Calculated properties

Formula & Space group & Method & Perceptual lightness L* & Redness (a*) & b* & CIELAB chroma C* \\
\hline
La₂YSe₄ (lanthanum yttrium selenide) & Cmcm & r²SCAN+rVV10 & 52 & 1 & -6 & 6 \\
Y₂Rh₅SnSi₂ (yttrium rhodium tin silicide) & P4/mbm & DFT-r2SCAN & 74 & 2 & 7 & 7 \\
HfMoSi & Pnma & DFT-r2SCAN & 78 & -3 & 2 & 3 \\
LaTaSi₃ (lanthanum tantalum silicide) & P6₃/mmc & DFT-r2SCAN & 76 & -1 & 1 & 2 \\
Au5Si & P1 & DFT-r2SCAN & 84 & -1 & 6 & 6 \\
SnTa₃Te₆ (tin tantalum telluride) & P6₃/mcm & r²SCAN+rVV10 & 69 & -3 & 0.00 & 3 \\
intermetallic MgRu₅Ga₆ & Immm & DFT-r2SCAN & 76 & 1 & 5 & 6 \\
MgPt₇As₂ (magnesium platinum arsenide) & I4/mmm & DFT-r2SCAN & 82 & 0.00 & 2 & 2 \\
YFeRuP₂ (yttrium iron ruthenium phosphide) & I4̄m2 & DFT-r2SCAN & 72 & 2 & 3 & 4 \\
Pa₂NiSi₃ (protactinium nickel silicide) & Pmm2 & DFT-r2SCAN & 76 & 1 & 2 & 2 \\
intermetallic Sr₂AuGa₃Al₄ & P4̄m2 & DFT-r2SCAN & 80 & 0.00 & -2 & 2 \\
Zn₃Al₁₂Ge (zinc aluminum germanide) & P4/mmm & DFT-r2SCAN & 95 & -1 & -1 & 1 \\